First-principles data

Formula; Symmetry; System; Method; Result
GaNbO4; C2/m; biaxially strained by +1.5% in the (001) plane, cell otherwise fixed; r²SCAN+D3(BJ)-ATM; "strain energy per atom 7.533 meV/atom; average in-plane stress (tensile positive) 6.247 GPa"
ZrCuSn; P-6m2; -; PET-OMat-S (machine-learned potential); E_form -0.36 eV atom⁻¹